1. Nb9 Sc1(001) slab [P4/mmm]: GGA-PBE γ_surf 1.35 J/m2
2. Co1 S2 Ti1(0001) slab [P-3m1]: r²SCAN γ_surf 0.04 J/m2
3. Li1 Mg1 O12 Ta4 [I41md]: r²SCAN E_f -2.91 eV/atom
4. Hg1 I2 O2 Pb2 [C2/m]: HSE06 theoretical electronic band gap 2.64 eV
5. C1 Cl2 Li1 Y2 [P-3m1]: r²SCAN theoretical density 3.98 g/cm3, signed distance to the hull of all other phases (positive above) 2 meV atom⁻¹, cohesive energy Ec 4.91 eV/atom, density of states at the Fermi energy 0.24 per eV per atom
6. 20 um 3C-C with 2E15/cm3 doping: Quantum ESPRESSO (PBE) breakdown voltage 3590 V, peak E-field at breakdown 2.42 MV/cm, field at which an electron creates 10⁴ electron–hole pairs per centimetre travelled 5.72 MV/cm
7. ClV (q = +1) with a single back-site C in zinc-blende SiC under applied strain components of −1.3%, −1.3% and 0%: VASP (HSE06) spin-Hamiltonian parameter D 2664 MHz, non-axial zero-field splitting parameter E 572 MHz, ¹³C isotropic hyperfine constant a at the C1 site 60.5 MHz, ¹³C hyperfine dipole–dipole term b at the C1 position 30.8 MHz
8. yavapaiite-type BaMo(PO4)2: r²SCAN E_f -2.60 eV/atom